polar orthorhombic (Pca21) ZrO<sub>2</sub> with Si on 3.12% of the cation sites and Ti on 3.12% of the cation sites, zero stress, single Zr<sub>30</sub>SiTiO<sub>64</sub> SQS, single domain, axis 1 ∥ long axis, axis 3 ∥ P (fluorite reference)
functional: r2SCAN+rVV10
remark: not checked against measurements; the polar phase is strongly distorted
d<sub>31</sub>: 5.2 pm/V
d<sub>32</sub>: -6.9 pm/V
d<sub>15</sub>: -2.3 pm/V
d<sub>24</sub>: 19.8 pm/V

polar orthorhombic (Pca21) Hf<sub>0.5</sub>Zr<sub>0.5</sub>O<sub>2</sub> with Al on 6.25% of the cation sites and P on 6.25% of the cation sites, zero stress, single Hf<sub>14</sub>Zr<sub>14</sub>Al<sub>2</sub>P<sub>2</sub>O<sub>64</sub> SQS, single domain, axis 1 ∥ long axis, axis 3 ∥ P (fluorite reference)
functional: LDA
remark: not checked against measurements; uncertain, as one strain is very soft
d<sub>31</sub>: -1.2 pm/V
d<sub>32</sub>: -2.1 pm/V
d<sub>15</sub>: -0.4 pm/V
d<sub>24</sub>: 10.7 pm/V